Within r²SCAN, Al2 Ga2 In1 N5 in R3m, No. 160 is found to have a formation energy per atom of -0.8 eV per atom.
CdMg2Cu2 in I4/mmm was studied in MS1, where its formation energy per atom equals 0.2 eV per atom.
Within r²SCAN+rVV10, Cu1 Hf1 Ta1 in P4/mmm, No. 123 is found to have a formation energy per atom of 0.0 eV per atom.
Within AM05, HgSnBiSb in I212121 is found to have a formation energy per atom of 0.1 eV per atom.